Simulation summary

Br4InNa [P2_12_12_1] by r²SCAN+rVV10 => effective mass of holes in the a direction 2.6 m_0, effective mass of holes in the b direction 13 m_0, m*_h,∥c 14 m_0
AuBr2ClCs4 [P2/m] by r²SCAN+rVV10 => effective mass of holes in the b direction 2.2 m_0, m*_h (2° off [10−1]) 5.1 m_0, m*_h (2° off [101]) 13 m_0
NpP4S12 [I4_1/a] by r2SCAN meta-GGA => hole effective mass m_h* in the (001) plane 14 m_0, m*_h,∥c 1.2 m_0
LiCuO2 [C2/m] by r2SCAN meta-GGA => effective mass of holes in the a direction 1.6 m_0, effective mass of holes in the b direction 1.9 m_0, out-of-plane hole effective mass (⊥ ab) 8.6 m_0
Ba3CaSi2 [Ibam] by r2SCAN meta-GGA => effective mass of holes in the a direction 0.34 m_0, m*_h,∥c 0.38 m_0, effective mass of holes in the b direction 1.4 m_0
Ba4GaIr2O10 [Cmc2_1] by r2SCAN meta-GGA => effective mass of holes in the a direction 1.9 m_0, m*_h,∥c 5.5 m_0, effective mass of holes in the b direction 5.9 m_0
cobalt dioxide [C2/m] by r²SCAN+U => effective mass of holes in the b direction 4.6 m_0, effective hole mass along a direction tilted 11° from the normal to the a–b plane 5.1 m_0, m_h at 11° to [100] 6.3 m_0
C7H7NO5S [P-1] by r²SCAN+rVV10 => m_h at 11° to [100] 2.0 m_0, effective hole mass at 13 degrees from the direction perpendicular to the a–c plane 20 m_0
InGa4Te7 [Pmn21] by r²SCAN+rVV10 => effective mass of holes in the a direction 1.6 m_0, effective mass of holes in the b direction 2.5 m_0, m*_h,∥c 2.8 m_0
lithium gallium hydride [Cmcm] by r2SCAN meta-GGA => effective mass of holes in the a direction 0.81 m_0, m*_h,∥c 1.3 m_0, effective mass of holes in the b direction 1.7 m_0
HfIn3Se8Y3 [R-3m] by r²SCAN+rVV10 => hole effective mass m_h* in the (001) plane 0.44 m_0, m*_h,∥c 0.13 m_0
CrO6Pb3 [Cmc2_1] by r²SCAN+rVV10 => m*_h,∥c 2.4 m_0, effective mass of holes in the b direction 26 m_0, effective mass of holes in the a direction 30 m_0
HO5SSc [C2/c] by r2SCAN meta-GGA => m*_h (5° off [10−1]) 2.8 m_0, m*_h (5° off [101]) 6.2 m_0, effective mass of holes in the b direction 8.7 m_0
cobalt niobate [P4_2/mnm] by r²SCAN+U => hole effective mass m_h* in the (001) plane 4.2 m_0, m*_h,∥c 8.7 m_0
BaBi2Mg2 [P-3m1] by r²SCAN+rVV10 => hole effective mass m_h* in the (001) plane 0.35 m_0, m*_h,∥c 0.60 m_0
CdK2PuS4 [P2/m] by r²SCAN+rVV10 => effective mass of holes in the b direction 0.36 m_0, effective mass of holes in the a direction 2.8 m_0
N5Sr5Ta [Pbcm] by r2SCAN meta-GGA => m*_h,∥c 2.1 m_0, effective mass of holes in the b direction 26 m_0, effective mass of holes in the a direction 36 m_0
GaO6V2 [Cm] by r²SCAN+U => effective mass of holes in the b direction 5.2 m_0, m*_h,∥c 6.3 m_0
Ba3Cu2PuO9 [C2/m] by r2SCAN meta-GGA => effective mass of holes in the a direction 0.80 m_0, effective mass of holes in the b direction 3.2 m_0, out-of-plane hole effective mass (⊥ ab) 21 m_0
CdBeSe2 [Cm] by r2SCAN meta-GGA => effective mass of holes in the b direction 0.21 m_0, effective hole mass along a direction tilted 23° from the normal to the a–b plane 0.95 m_0, m*_h (4° off [10−1]) 7.2 m_0
KNa2NiO2 [P2_1/c] by r2SCAN meta-GGA => m_h at 10° to [100] 8.1 m_0, effective hole mass along a direction tilted 10° from the normal to the a–b plane 32 m_0
K2MnGeCl6 [P-1] by r²SCAN+U+rVV10 => m*_h (26° off [011]) 0.86 m_0, effective hole mass along a direction 3 degrees from the crystallographic b axis 1.5 m_0, hole effective mass at 2° from the normal to the bc plane 5.7 m_0
(NH4)2Mg3(SO4)3(OH)2·2H2O [Cmc2_1] by r²SCAN+rVV10 => m*_h,∥c 7.7 m_0, effective mass of holes in the a direction 7.8 m_0, effective mass of holes in the b direction 28 m_0
O19Re4Sr7 [C2/m] by r2SCAN meta-GGA => effective mass of holes in the b direction 1.8 m_0, m_h at 16° to [100] 5.8 m_0, effective hole mass along a direction tilted 16° from the normal to the a–b plane 9.0 m_0